At the RPBE//rev-vdW-DF2 level, OH* on TiSi2(131) (C54 phase, Si/Ti termination, cell with a < b < c) (remark: the same calculation in rev-vdW-DF2 missed its lab check) shows an energy of formation from H2O(g) and H2(g) of -1.18 eV. At the PBEsol level, a V_Co center in B20 CoSi (space group P213, no. 198) (remark: not checked against measurements) shows a minimum principal component of the elastic dipole tensor (positive = expansive) of -4.5 eV, a middle principal value of the elastic dipole tensor Pij (positive = expands the crystal) of -4.5 eV and a maximum eigenvalue of the elastic dipole tensor Pij (positive = expansive) of -3.6 eV. At the PBEsol level, the 180° domain wall on (100) in tetragonal PbTiO3 (at -1% biaxial strain across the polar axis) (remark: not checked against measurements) shows an areal energy density of the domain wall of 280.5 mJ/m², an Ea for one-step motion of the whole domain wall, per unit area of 352.6 mJ/m² and a polarization difference across the domain wall of 224.8 μC cm⁻². According to optB88-vdW//rev-vdW-DF2, the surface reaction SiI2* → SiI* + I* on the Ni-terminated δ-Ni2Si(100) surface (axes b < a < c) (remark: not checked against measurements; a bond is so stretched that an adsorbate may be little more than its pieces) has a reaction energy E_rxn, non-interacting separate adsorbates of -0.34 eV. According to RPBE, the symmetric Σ17 (334) tilt boundary about [1-10] in rock-salt-structured TiN (remark: not checked against measurements) has a separation energy of 3.02 J m⁻². According to PBEsol, wurtzite AlN with B on 16.7% of the cation sites ((0001) film at -1% biaxial strain, one quasi-random Al40B8N48 cell) (remark: not checked against measurements) has a cell length a of 2.995 Å and a c of 4.878 Å. According to optB88-vdW//rev-vdW-DF2, the elementary step CH2CHCCH* + * → CHCHCCH* + H* on Mo(110) (remark: not checked against measurements) has a reaction energy E_rxn, non-interacting separate adsorbates of -0.33 eV. At the RPBE on r2SCAN geometries level, Ir interstitial in a-NbN (geometry-optimized from the largest cavities, site average) (remark: the same calculation in r2SCAN missed its lab check; a learned potential made the glass; other atoms move most in some hops; the glass settled further at some sites; single hops understate the barrier to diffusion) shows a migration barrier of the lowest-energy single hop, relative to its starting site of 1.72 eV and a saddle-point energy of the lowest-barrier hop relative to bulk Ir of 2.53 eV. At the HSE06 level, a V_Si center in sinoite (Si2N2O) (spin-polarized, total moment 1 μB at charge state +1 and 0 μB at charge state 0) shows a mass-weighted structural difference ΔQ = (Σ mi ΔR_i²)^½ between charge states +1 and 0 of 1.90 amu^½ Å and a maximum ionic displacement between the +1 and 0 charge states of 0.30 Å. According to scalar-relativistic r2SCAN, an isolated system of one neutral vanadium atom and one neutral cadmium atom (lowest unrestricted SCF solution located) has a ⟨S²⟩ value at R = 0.25 Å of 1.21, a ⟨S²⟩ value at R = 0.3 Å of 0.75, a ⟨S²⟩ value at R = 0.35 Å of 3.75, a ⟨S²⟩ value at R = 0.4 Å of 3.75, a ⟨S²⟩ value at R = 0.45 Å of 3.76 and a ⟨S²⟩ value at R = 0.5 Å of 3.76. According to HSE06 on r2SCAN geometries, a Ga atom (neighbours O at 1.83, 1.86, 1.86 and 1.87 Å; nearest metal Zn at 2.81 Å; 2.53 Å from the defect) at interstitial H (charge 0; as H on metal; nearest metals Zn at 2.0 Å, Ga at 2.3 Å, Ga at 2.5 Å, Zn at 2.6 Å and Zn at 2.7 Å) in amorphous InGaZnO4 (remark: a learned potential made the glass; the structure isn't a minimum in HSE06; this method's Ga and In couplings were 30 to 70% too small in two measured radicals; the isotropic part lacks core polarization; this form is never the stable one in HSE06) has an isotropic component of the ⁶⁹Ga hyperfine coupling tensor of -30.1 MHz, a ⁶⁹Ga principal hyperfine coupling (smallest in magnitude) of -28.7 MHz, an intermediate-magnitude principal component of the gallium-69 hyperfine interaction of -30.5 MHz and a ⁶⁹Ga hyperfine principal value (largest in magnitude) of -31.1 MHz. According to PBEsol, Si3N4 (space group P63/m) (β-Si3N4-type structure, in shear on (01-10) along [2-1-10], other stresses relaxed) has a true shear stress τ at γ = 1.4% of 1.53 GPa, a true shear stress τ at γ = 3.5% of 3.84 GPa, a true shear stress τ at γ = 7% of 7.69 GPa, a true shear stress τ at γ = 10.5% of 11.4 GPa, a true shear stress τ at γ = 14% of 14.9 GPa and a true shear stress τ at γ = 17.5% of 17.4 GPa. According to ωB97M-V//PBE0-D3(BJ), the gas-phase reaction P(iBu)3 → PH(iBu)2 + Me2C=CH2 (remark: not checked against measurements) has a single-step enthalpy barrier at 298 K of 314.3 kJ/mol, a ΔG‡ (298 K, 1 bar), one step of 313 kJ/mol, a ΔG‡ (500 K, 1 bar), one step of 312 kJ/mol and a ΔG‡ (700 K, 1 bar), one step of 310 kJ/mol. According to r2SCAN, layered hexagonal (held flat) AlN with Sc on 37.5% of the cation sites (stress-free, one quasi-random Al30Sc18N48 cell) (remark: not checked against measurements) has an energy relative to the wurtzite phase of 66.5 meV per formula unit. According to one-shot HSE06 on r2SCAN+rVV10 orbitals and geometries, a freestanding (-111)-oriented monoclinic Hf0.5Zr0.5O2 (P21/c) thin film with a thickness of 6 cation layers (Hf and Zr in alternate planes, bare, doped with 1 La for Hf and 1 interstitial H per 44 Å² cell, dopants in the middle layers) (remark: not checked against measurements) has a doping reaction energy (reactants: H2O and hexagonal La2O3, by-product: monoclinic HfO2) of 0.986 eV per La. According to r2SCAN+rVV10//rev-vdW-DF2, the sublimation 1/2 Ga2(C7H17N2O)2(Me)4(s) → GaC9H23N2O(g) (C7H17N2O has SMILES CN(C)CC([O-])CN(C)C) (molecular crystal, space group P-1, 1 formula unit per primitive cell, hypothetical packing copied from the In analogue, an ordered model of a disordered crystal) (remark: the same calculation in rev-vdW-DF2 missed its lab check on differences between like compounds) has a magnitude of the static lattice energy (vibrations neglected) of 126.0 kJ/mol and a subl. enthalpy (298 K, ΔE_static − 2RT approximation) of 121.1 kJ/mol.